Calculated properties

Compound; Space group; Case; Theory; Remark; Substitutional energy [eV]
orthorhombic Ga₃Ir₂Ba; Cmcm, #63; Al_Ga defect (6-fold site), on 1 of 12 sublattice sites; DFT-PBEsol; -; -0.43
B2 AlPd; Pm3̄m, #221; Sn_Pd defect, on 1 of 16 sublattice sites; r²SCAN-L; doubtful: it includes the strain energy of another functional's geometry; 3.08
tetragonal Ag₂SbAlTe₄; I4̄, #82; Pb_Ag defect (site 2 of 2), on 1 of 10 sublattice sites; DFT-HSE06; doubtful: it includes the strain energy of another functional's geometry; 1.13
monoclinic ordered Zr₀.₆Ti₀.₄N; C2/m, #12; W_Zr defect (site 1 of 2), on 1 of 15 sublattice sites; r²SCAN+SOC; doubtful: it includes the strain energy of another functional's geometry; 3.83
monoclinic Sc₅Y₃N₈; Cm, #8; S_N defect (site 4 of 8), on 1 of 16 sublattice sites; vdW-DF3-opt1; doubtful: it includes the strain energy of another functional's geometry; 0.61
tetragonal Al₃CuPt₂; P4̄m2, #115; Pb_Al defect (next to 4 Pt), on 1 of 12 sublattice sites; MACE-MPA-0 (machine-learned potential); -; 1.92
hexagonal In₂PdPtTi₂; P6̄m2, #187; Pb_In defect (next to 3 Pd, 2 Pt and 6 Ti), on 1 of 12 sublattice sites; SevenNet-0 (machine-learned potential); -; 0.83
orthorhombic CdAg₂SiS₄; Pmn2₁, #31; Pt_Cd defect, on 1 of 4 sublattice sites; DFT-r2SCAN; -; 2.55